Compound; Symmetry; Theory; Heat of formation [eV atom⁻¹]
CsLu7Se11; No. 64; optB86b-vdW; -1.8
Sc3CrO6; R-3; BLYP; -3.3
defect chalcopyrite HgIn2Te4; -; vdW-DF-cx; -0.2
Ba2ZnV2O8; P21/c; optB86b-vdW; -2.8